non-crystalline Ga-Zn oxide of metal composition Ga:Zn = 5:1, Ga atom (bonded to 5 O; 2.56 Å from the defect) at an O vacancy (charge +2; the missing O was bonded to 3 Ga; nearest metals Ga at 2.2 Å, Ga at 2.5 Å, Ga at 2.6 Å, Ga at 3.1 Å and Zn at 3.1 Å) by r2SCAN (remark: not checked against measurements; a learned potential made the glass; without the cell's charged background, about 0.2 eV higher per unit of positive charge; with the core hole its sign may differ) → Ga 1s BE shift (initial state only) vs. mean Ga BE of the defect-free film 0.42 eV, Ga 1s BE shift (initial state only, same atom, defective minus pristine) 0.58 eV
a-Ga2O3, Ga atom (neighbours O at 1.79, 1.88 and 1.88 Å; H at 1.62 Å; nearest metal Ga at 3.09 Å; 1.62 Å from the defect) at an O vacancy holding one H (charge +1; as H on metal; the missing O was bonded to 3 Ga; nearest metals Ga at 1.9 Å, Ga at 2.0 Å, Ga at 2.4 Å, Ga at 2.8 Å and Ga at 3.6 Å) by r2SCAN (remark: not checked against measurements; a learned potential made the glass; without the cell's charged background, about 0.2 eV higher per unit of positive charge; with the core hole its sign may differ) → Ga 1s BE shift (initial state only) vs. mean Ga BE of the defect-free film 0.31 eV, Ga 1s BE shift (initial state only, same atom, defective minus pristine) 0.40 eV
non-crystalline In–Ga–Zn oxide with [In]:[Ga]:[Zn] = 1:4:1, Ga atom (bonded to 5 O; to 4 O without the defect; 2.74 Å from the defect) at an O vacancy (charge +2; the missing O was bonded to 1 In, 1 Ga and 1 Zn; nearest metals Zn at 2.2 Å, In at 2.4 Å, Ga at 2.7 Å, Ga at 3.2 Å and Ga at 3.8 Å) by r2SCAN (remark: not checked against measurements; a learned potential made the glass; without the cell's charged background, about 0.2 eV higher per unit of positive charge; with the core hole its sign may differ) → Ga 1s BE shift (initial state only) vs. mean Ga BE of the defect-free film 0.35 eV, Ga 1s BE shift (initial state only, same atom, defective minus pristine) 0.28 eV
non-crystalline Ga-Zn oxide of metal composition Ga:Zn = 1:1, Ga atom (bonded to 4 O; 3.50 Å from the defect) at an O vacancy (charge +2; the missing O was bonded to 2 Ga and 1 Zn; nearest metals Zn at 2.0 Å, Ga at 2.2 Å, Ga at 2.9 Å, Zn at 3.3 Å and Ga at 3.5 Å) by r2SCAN (remark: not checked against measurements; a learned potential made the glass; without the cell's charged background, about 0.2 eV higher per unit of positive charge; with the core hole its sign may differ) → Ga 1s BE shift (initial state only) vs. mean Ga BE of the defect-free film 0.40 eV, Ga 1s BE shift (initial state only, same atom, defective minus pristine) 0.20 eV
non-crystalline Ga-Zn oxide of metal composition Ga:Zn = 2:1, Ga atom (bonded to 4 O; 2.50 Å from the defect) at interstitial H (charge -1; as H on metal; nearest metals Zn at 1.7 Å, Zn at 1.7 Å, Ga at 2.5 Å, Ga at 3.1 Å and Ga at 3.3 Å) by r2SCAN (remark: not checked against measurements; a learned potential made the glass; usually not the lowest form at this charge; includes a lasting rearrangement of the glass; without the cell's charged background, about 0.2 eV higher per unit of positive charge; with the core hole its sign may differ) → Ga 1s BE shift (initial state only) vs. mean Ga BE of the defect-free film 0.38 eV, Ga 1s BE shift (initial state only, same atom, defective minus pristine) 0.29 eV
non-crystalline In-Ga oxide of metal composition In:Ga = 1:5, Ga atom (bonded to 4 O; 2.85 Å from the defect) at interstitial H (charge -1; as a hydroxyl; nearest metals Ga at 2.4 Å, Ga at 2.5 Å, Ga at 2.5 Å, Ga at 2.7 Å and Ga at 2.8 Å) by r2SCAN (remark: not checked against measurements; a learned potential made the glass; metals trap two of the electrons, and in HSE06 such forms are almost never as stable as charge +1; without the cell's charged background, about 0.2 eV higher per unit of positive charge; with the core hole its sign may differ) → Ga 1s BE shift (initial state only) vs. mean Ga BE of the defect-free film 0.26 eV, Ga 1s BE shift (initial state only, same atom, defective minus pristine) -0.03 eV
non-crystalline In-Ga oxide of metal composition In:Ga = 1:2, Ga atom (bonded to 5 O; 3.81 Å from the defect) at an O vacancy holding two H (charge +2; as one H on metal and a hydroxyl; the missing O was bonded to 2 In and 1 Ga; nearest metals Ga at 1.9 Å, In at 2.7 Å, Ga at 3.0 Å, Ga at 3.2 Å and In at 3.4 Å) by r2SCAN (remark: not checked against measurements; a learned potential made the glass; without the cell's charged background, about 0.2 eV higher per unit of positive charge; with the core hole its sign may differ) → Ga 1s BE shift (initial state only) vs. mean Ga BE of the defect-free film 0.08 eV, Ga 1s BE shift (initial state only, same atom, defective minus pristine) -0.05 eV
non-crystalline In-Ga oxide of metal composition In:Ga = 2:1, Ga atom (bonded to 4 O; to 5 O without the defect; 2.51 Å from the defect) at an O vacancy with one H 2.6 Å away (charge -1; as H on metal; the missing O was bonded to 3 In and 1 Ga; the metals nearest to the vacant site are In at 1.7 Å, Ga at 2.2 Å, In at 2.2 Å, Ga at 2.5 Å and Ga at 3.5 Å) by r2SCAN (remark: not checked against measurements; a learned potential made the glass; metals trap two of the electrons, and in HSE06 such forms are almost never as stable as charge +1; without the cell's charged background, about 0.2 eV higher per unit of positive charge; with the core hole its sign may differ) → Ga 1s BE shift (initial state only) vs. mean Ga BE of the defect-free film 0.37 eV, Ga 1s BE shift (initial state only, same atom, defective minus pristine) 0.58 eV